First-principles data

Compound & Method & Remark & Result \\
\hline
ScIr$_2$ contact to c-BN(110) & r2SCAN with HSE06 band edges & this method failed its lab check & Schottky barrier to the conduction band 2.42 eV; Schottky barrier to the valence band 3.36 eV \\
cubic CdSe(110) grown on cubic K$_2$O(110) & r2SCAN+rVV10 & - & W$_{sep}$ 1.13 J/m²; shortest nearest-neighbour distance across the interface 2.16 Å; interfacial dipole 3.25 eV \\
monoclinic TaON(11$\bar{1}$) grown on tetragonal AgInTe$_2$(001) & r2SCAN+rVV10 & - & W$_{sep}$ 0.61 J/m²; shortest nearest-neighbour distance across the interface 2.15 Å; interfacial dipole -0.86 eV \\
Tl(0001)/MgB$_2$(10$\bar{1}$1) (aluminium diboride type) interface & r2SCAN+rVV10 & - & W$_{sep}$ 1.24 J/m²; work of adhesion (lesser of the work of separation and twice the metal surface energy) 0.94 J/m²; contact angle 0 deg; interfacial distance 2.44 Å \\
tetragonal Bi$_2$O$_2$Se(103)/tetragonal AlGaAs$_2$(100) [zincblende (110)] interface & r2SCAN+rVV10 with HSE06 band edges & - & barrier height for holes going from Bi$_2$O$_2$Se to AlGaAs$_2$ -0.68 eV \\
orthorhombic Sc$_2$S$_3$(001)/tetragonal InGaSb$_2$(100) [zincblende (110)] interface & r2SCAN+rVV10 with HSE06 band edges & - & barrier height for holes going from Sc$_2$S$_3$ to InGaSb$_2$ -1.57 eV; barrier height for electrons going from InGaSb$_2$ to Sc$_2$S$_3$ 0.25 eV \\
orthorhombic Ca$_2$Sn(100) grown on hexagonal GaN(10$\bar{1}$0) & r2SCAN+rVV10 & - & W$_{sep}$ 1.68 J/m²; shortest nearest-neighbour distance across the interface 2.33 Å; interfacial dipole -1.52 eV \\
Fd-3m HfW2(110) on Cc Cu2SiSe3(010) & r2SCAN+rVV10 & - & shortest nearest-neighbour distance across the interface 2.43 Å; interfacial dipole -0.55 eV \\
TiRh$_3$ contact to ZnO(0001) & DFT-r2SCAN & - & specific interfacial energy -1.15 J/m² \\
YScO3/Na0.5K0.5TaO3 heterostructure, (001) orientation, at the in-plane lattice constant of Na0.5K0.5TaO3 & a dielectric-dependent hybrid with spin–orbit coupling & - & barrier height for holes going from YScO3 to Na0.5K0.5TaO3 0.134 eV; calculated bandgap of YScO$_3$ 6.735 eV; calculated bandgap of Na0.5K0.5TaO3 3.946 eV \\
cubic Bi$_2$Ru$_2$O$_7$(111) grown on orthorhombic Ag$_3$PS$_4$(010) & r2SCAN+rVV10 & this method failed a lab check: work of separation & W$_{sep}$ 0.91 J/m² \\
tetragonal AlGaAs$_2$(001) [zincblende (100)]/tetragonal CdSnP$_2$(100) interface, lattice match 4 & r2SCAN+rVV10 with HSE06 band edges & not checked against measurements & barrier height for holes going from AlGaAs$_2$ to CdSnP$_2$ 0.11 eV; barrier height for electrons going from CdSnP$_2$ to AlGaAs$_2$ 0.66 eV \\
P-4m2 InGaP2(100) [zincblende (110)] on I-42d ZnSiAs2(110) & r2SCAN+rVV10 with dielectric-dependent hybrid r2SCAN band edges & not checked against measurements & barrier height for holes going from InGaP$_2$ to ZnSiAs$_2$ -0.23 eV; barrier height for electrons going from ZnSiAs$_2$ to InGaP$_2$ -0.11 eV \\
cubic AlAs(110) grown on tetragonal AgIn$_5$Se$_8$(001) & r2SCAN+rVV10 & - & W$_{sep}$ 0.28 J/m²; shortest nearest-neighbour distance across the interface 2.62 Å; interfacial dipole -0.55 eV \\
cubic BeSe(110)/tetragonal CuGaS$_2$(110) interface, lattice match 2 & r2SCAN+rVV10 with HSE06 band edges & this method missed its lab check & barrier height for holes going from BeSe to CuGaS$_2$ -0.50 eV; barrier height for electrons going from CuGaS$_2$ to BeSe 0.65 eV \\
β-Ga$_{1.75}$Al$_{0.25}$O$_3$/β-Ga$_{1.25}$Al$_{0.75}$O$_3$ heterostructure, (001) orientation, at the in-plane lattice constant of β-Al$_{0.5}$Ga$_{1.5}$O$_3$ & a dielectric-dependent hybrid with spin–orbit coupling & this method failed a lab check: barrier for holes & barrier height for holes going from β-Ga1.75Al0.25O3 to β-Ga1.25Al0.75O3 0.061 eV \\